Computed values

- Sn2CrMoS8 [P3m1, trigonal]: rVV10 (remark: not the ground state; doubtful: differences from other cells or methods may come from unequal k-meshes, smearings or other settings) lowest optical-branch frequency at the BZ center (negative for an imaginary mode) -55.40 cm^-1
- In2AlP2Bi [P-3m1, trigonal]: PET-MAD-S 1.6 (machine-learned potential) K0 65 GPa